Q: What does r2SCAN give for ZnPt2Mg3Si2 [P3m1]?
A: The electrical resistivity at 300 K is 20 micro-ohm cm.

Task: estimate the HSE06 result for zircon-type ScPO4 [I41/amd].
Answer: computed minimum direct energy gap 7.033 eV

Task: estimate the r2SCAN result for Zn2ZrAg [Amm2].
Answer: electron-phonon coupling strength λ 0.660 and electron mean free path λ (300 K) 3.913 nm

Q: What does r2SCAN give for Zr2MgC [P6_3/mmc]?
A: The E_form is -0.6 eV atom⁻¹.

Task: estimate the BEEF-vdW result for MgRbSbI6 [P312] (at 6 gigapascals) (remark: without LO-TO splitting).
Answer: highest-frequency Γ mode without LO–TO splitting 265 1/cm

Task: estimate the SG4 result for SnInNi [Ima2].
Answer: DOS near EF (about ±0.4 eV) 0.427 states/eV per atom

Task: estimate the MACE-MPA-0 (machine-learned potential) result for In2TaTi3 [P4/mmm].
Answer: bulk modulus B 108 GPa

Q: What does LAK give for Zn3PbSe2Te2 [Amm2]?
A: The volume is 30 Å³/atom.

Task: estimate the optB88-vdW result for TiAgAl3 [P3m1] (on the lattice of TiCuAl3).
Answer: DOS near EF (about ±0.2 eV) 0.585 states/eV per atom

Q: What does r2SCAN give for CdSn2S2Se [P3m1]?
A: The volume is 24 Å³/atom.

Task: estimate the rVV10 result for NbWMo2Se8 [Pmm2].
Answer: bulk modulus B 50 GPa

Task: estimate the PET-MAD-S 1.6 (machine-learned potential) result for Hf2Ta2CN3 [Pmmm].
Answer: volume 11 Å³/atom

Task: estimate the DD-RSH-CAM result for Al2GeSe [I-42d] ((001) biaxial strain, ε∥ = +3%, ε⊥ = 0).
Answer: computed energy band gap 1.8 eV

Q: What does HSE06 give for Cu8PtNi [P4/m]?
A: The volume is 12 Å³/atom.

Task: estimate the r2SCAN result for SnCu2Pd2 [I4mm] (constrained to the Au2Cu2Sn lattice).
Answer: avg. NN distance rNN 2.678 angstrom and mean first-shell distance ⟨R⟩ for the Pd site 2.896 angstrom

Q: What does TM give for Ga2RhRu [Fm-3m]?
A: The DOS near EF (about ±0.2 eV) is 0.276 states/eV per atom.